{"formula": "α-quartz SiO2(0001) with 9.7 geminal OH groups per nm²", "case": "1.44 nm² surface cell", "xc": "HSE06//r2SCAN+rVV10", "slab VBM vs. vacuum [eV]": -9.29, "CBM of the slab vs. vacuum [eV]": -1.64}
{"formula": "partially Cl-substituted Si(111):H (one H per top Si atom, 2.6 H nm⁻² exchanged for Cl)", "case": "1.15 nm² surface cell", "xc": "HSE06//r2SCAN+rVV10", "remark": "r2SCAN+rVV10 missed its lab check on level shifts", "slab VBM vs. vacuum [eV]": -5.75, "CBM of the slab vs. vacuum [eV]": -4.05}
{"formula": "amorphous Si3N4 with surface densities of 4.3 NH2 and 4.3 NH per nm²", "case": "inhibitor layer of methanesulfonic acid (bound by MeSO3H + NH2* → CH3SO3* + NH3), 1.16 nm² periodic slab, molecular surface concentration 0.9 nm⁻²", "xc": "r2SCAN+rVV10", "remark": "one patch of a glass that a learned potential made; the slab has a lower form", "HOMO level of the slab relative to vacuum [eV]": -4.77, "LUMO energy of the slab relative to the vacuum level [eV]": -0.86}